Computed values

Compound & Space group & System & Method & Remark & Change in the rigid work of separation per S atom (from the pure crystal's) [eV] & Peak traction (in rigid separation, estimated at r2SCAN's peak opening) [GPa] & Relative change in the peak traction (from the pure crystal's, estimated at r2SCAN's peak opening) [%] \\
\hline
Al & Fm$\bar{3}$m & (111) cleavage with S replacing Al atoms at the fracture plane, 1 S per 4 primitive in-plane unit cells (planar density 3.63 × 10¹⁴ cm⁻²), electrically neutral cell, fracture plane between layers initially 2.30 Å apart & PBEsol on rescaled r²SCAN geometries & not checked against measurements & -0.86 & 9.43 & -22.4 \\